Computed values

LAK on r2SCAN geometries run on amorphous GaZnO_x (Ga/Zn = 2/1), Ga atom (bonded to 5 O; 3.35 Å from the defect) at interstitial H (charge -1; as a hydroxyl; nearest metals Ga at 2.4 Å, Zn at 2.4 Å, Zn at 2.5 Å, Ga at 3.0 Å and Ga at 3.4 Å) (remark: such values missed their lab check; a learned potential made the glass; metals trap two of the electrons; includes a lasting rearrangement of the glass; the sign means little, as η is near 1) finished: C_Q (e²qQ/h) of ⁷¹Ga = 20.4 MHz
r²SCAN run on amorphous In-Ga oxide (In:Ga = 1:2), Ga atom (bonded to 5 O; 2.64 Å from the defect) at interstitial H (charge +1; as a hydroxyl; nearest metals Ga at 2.6 Å, Ga at 2.6 Å, Ga at 2.7 Å, Ga at 3.1 Å and In at 3.3 Å) (remark: such values missed their lab check; a learned potential made the glass; includes a lasting rearrangement of the glass) finished: C_Q (e²qQ/h) of ⁷¹Ga = -13.0 MHz, asymmetry parameter of the nuclear quadrupole interaction = 0.48
LAK on r2SCAN geometries run on a-InGaZnO (In:Ga:Zn = 1:3:2), Ga atom (bonded to 4 O at 1.83 to 1.94 Å), melt-quench model no. 6, without defects (remark: such values missed their lab check; a learned potential made the glass) finished: C_Q (e²qQ/h) of ⁷¹Ga = 21.6 MHz
LAK on r2SCAN geometries run on amorphous GaZnO_x (Ga/Zn = 5/1), Ga atom (bonded to 4 O; to 5 O without the defect; 3.86 Å from the defect) at interstitial H (charge -1; as a hydroxyl; nearest metals Ga at 2.4 Å, Ga at 2.5 Å, Ga at 2.8 Å, Ga at 3.0 Å and Ga at 3.2 Å) (remark: such values missed their lab check; a learned potential made the glass; metals trap two of the electrons; includes a lasting rearrangement of the glass) finished: C_Q (e²qQ/h) of ⁷¹Ga = 37.8 MHz
r²SCAN run on amorphous InGaO_x (In/Ga = 1/5), Ga atom (bonded to 5 O; 3.08 Å from the defect) at interstitial H (charge -1; as H on metal; nearest metals Ga at 1.6 Å, Ga at 1.7 Å, Ga at 2.7 Å, Ga at 3.1 Å and Ga at 3.1 Å) (remark: such values missed their lab check; a learned potential made the glass; usually not the lowest form at this charge) finished: C_Q (e²qQ/h) of ⁷¹Ga = -5.6 MHz, asymmetry parameter of the nuclear quadrupole interaction = 0.40
r2SCAN with semicore states run on amorphous Ga-Zn oxide (Ga:Zn = 1:2), Ga atom (bonded to 4 O at 1.80 to 1.87 Å), defect-free, quenched sample 7 (remark: such values missed their lab check; a learned potential made the glass) finished: C_Q (e²qQ/h) of ⁷¹Ga = 16.1 MHz
HSE06 on r2SCAN geometries run on amorphous form of Ga2O3, Ga atom (bonded to 4 O; to 5 O without the defect; 2.08 Å from the defect) at an O vacancy (charge +2; the missing O was bonded to 4 Ga; nearest metals Ga at 2.1 Å, Ga at 2.1 Å, Ga at 2.3 Å, Ga at 2.4 Å and Ga at 3.1 Å) (remark: such values missed their lab check; a learned potential made the glass) finished: C_Q (e²qQ/h) of ⁷¹Ga = -19.3 MHz
r²SCAN run on reduced-density amorphous InGaZnO4 (ρ = 5.24 g cm⁻³), Ga atom (bonded to 4 O; 2.53 Å from the defect) at an O vacancy with one H 2.1 Å away (charge -1; as H on metal; the missing O was bonded to 2 Ga and 1 Zn; the metals nearest to the vacant site are Ga at 1.4 Å, Ga at 1.4 Å, Zn at 1.9 Å, Ga at 3.8 Å and In at 3.8 Å) (remark: such values missed their lab check; a learned potential made the glass; metals trap two of the electrons, and in HSE06 such forms are almost never as stable as charge +1) finished: C_Q (e²qQ/h) of ⁷¹Ga = -15.5 MHz, asymmetry parameter of the nuclear quadrupole interaction = 0.75
HSE06 on r2SCAN geometries run on amorphous InGaO_x (In/Ga = 2/1), Ga atom (bonded to 4 O; 3.99 Å from the defect) at an O vacancy with one H 4.1 Å away (charge -1; as H on metal; the missing O was bonded to 1 In and 2 Ga; the metals nearest to the vacant site are In at 1.6 Å, In at 1.6 Å, In at 2.9 Å, In at 3.2 Å and Ga at 3.5 Å) (remark: such values missed their lab check; a learned potential made the glass; metals trap two of the electrons, and in HSE06 such forms are almost never as stable as charge +1) finished: C_Q (e²qQ/h) of ⁷¹Ga = -22.2 MHz
LAK on r2SCAN geometries run on amorphous GaZnO_x (Ga/Zn = 1/1), Ga atom (bonded to 4 O at 1.83 to 1.89 Å) (the 2nd highest in coupling of 3 such), melt-quench model no. 7, without defects (remark: such values missed their lab check; a learned potential made the glass) finished: C_Q (e²qQ/h) of ⁷¹Ga = 14.9 MHz
HSE06 on r2SCAN geometries run on a-InGaZnO (In:Ga:Zn = 2:1:2), Ga atom (bonded to 5 O; to 4 O without the defect; 3.01 Å from the defect) at an O vacancy (charge +2; the missing O was bonded to 2 In, 1 Ga and 1 Zn; nearest metals Ga at 2.1 Å, Zn at 2.4 Å, In at 2.4 Å, In at 2.7 Å and Ga at 3.0 Å) (remark: such values missed their lab check; a learned potential made the glass; includes a lasting rearrangement of the glass) finished: C_Q (e²qQ/h) of ⁷¹Ga = -13.8 MHz
LAK on r2SCAN geometries run on amorphous In-Ga-Zn oxide (In:Ga:Zn = 3:2:1), Ga atom (bonded to 4 O; 2.65 Å from the defect) at an O vacancy holding one H (charge -1; as H on metal; the missing O was bonded to 1 In, 2 Ga and 1 Zn; nearest metals Ga at 1.8 Å, Ga at 2.2 Å, In at 2.5 Å, Ga at 3.0 Å and Zn at 3.2 Å) (remark: such values missed their lab check; a learned potential made the glass; it may ionize in a larger cell; metals trap two of the electrons, and in HSE06 such forms are almost never as stable as charge +1; includes a lasting rearrangement of the glass) finished: C_Q (e²qQ/h) of ⁷¹Ga = 8.5 MHz